Simulation summary

ωB97X-D3(BJ) run on intermediate formed when Rh(CH₂CHCH₂)(CO)₂ undergoes gas-phase ligand exchange with GeH₄ to yield RhH(CO)₂ and GeH₃CH₂CHCH₂, singlet, Rh–C not yet broken, Rh–H already formed, no other reacting bond present finished: separation of the germanium and carbon atoms between which the reaction forms a bond = 3.28 Å, Mayer bond order of the Ge–C bond formed in the reaction = 0.07